With LDA, we obtain for a (10-10) slab of delta′-niobium(III) nitride (film thickness 10.3 Å) an electronic DOS in a window of about ±0.2 eV centered on the Fermi energy of 0.542 states/eV per atom.
With GGA-PBE, we obtain for a (001) slab of tetragonal rutile vanadium(IV) oxide (film thickness 4.2 Å) an electronic DOS in a window of about ±0.2 eV centered on the Fermi energy of 0.301 states/eV per atom, a spin polarisation in the vicinity of the Fermi level of 99.38 % and a largest atomic spin magnetic moment of 0.899 μ_B.